Within r2SCAN, one F atom replacing one O atom in a-InGaZnO4 at a reduced density of 5.53 g/cm³ (O site, bond lengths before defect formation: 1.81 Å to Ga, 1.92 Å to Zn, 2.13 Å to In, εF at CBM, vs. ½F2 and ½O2) (remark: a learned potential made the glass; not checked against measurements; one site in one model) is found to have an energy of formation for charge state +1 of -0.63 eV and an energy of formation for charge state -1 of 0.49 eV.

CHNH/Ru(0001) was studied in r2SCAN+rVV10//rev-vdW-DF2 (remark: the same calculation in rev-vdW-DF2 missed its lab check), where its formation energy relative to CH4(g), NH3(g) and H2(g) equals 0.70 eV.

Within RPBE//rev-vdW-DF2, atomic Ir adsorbed on Ir(111) precovered with 3.9 CO per nm² (periodic surface cell of 1.03 square nanometres) (remark: the same calculation in rev-vdW-DF2 missed its lab check on clean surfaces) is found to have an E_form relative to bulk Ir of 2.21 eV and an adsorption energy difference from the bare surface (positive if weaker) of 0.50 eV.

CH3NHCCH2/Rh(111) was studied in rev-vdW-DF2 (remark: this method missed its lab check), where its formation energy relative to CH4(g), NH3(g) and H2(g) equals 2.12 eV.